Simulation summary

We ran r2SCAN+rVV10 on PbBi2Se4 (2L) and found that its out-of-plane interlayer stiffness is 35.1 GPa/nm, its tangential stiffness is 17.7 GPa/nm and its van der Waals gap (nucleus to nucleus) is 2.775 angstrom.

We ran r2SCAN+rVV10 on bilayer BiSbTe3 and found that its out-of-plane interlayer stiffness is 34.0 GPa/nm, its tangential stiffness is 17.2 GPa/nm and its van der Waals gap (nucleus to nucleus) is 2.991 angstrom.